- tetragonal SrPdSi3 in I4mm, Sn-for-Si substitution (Sn_Si) (5-fold site), substitution level 1/27: DFT-r2SCAN substitution energy 0.24 eV
- Sc6SiGe2Br6 in C2/m: v2-sregTM density of states within about 0.4 eV of the Fermi level 0.207 states/eV per atom